We ran ωB97X-D3(BJ) on the gas-phase ligand exchange PtH(CH3)2Cp + SiH4 → PtH2(CH3)Cp + SiH3CH3 and found that its Pt–C interatomic distance for the bond that reacts in the first reactant is 2.05 Å, its Mayer bond order in reactant 1 of the Pt–C bond involved in the reaction is 0.91, its Hirshfeld partial charge on the Pt atom of the first reactant is 0.42 e, its length of the reacting Si–H bond in the second reactant is 1.48 Å, its Mayer bond order (MBO) of the reactive Si–H bond in the second reactant is 0.96 and its charge on the silicon centre in the second reactant by Hirshfeld partitioning is 0.29 e.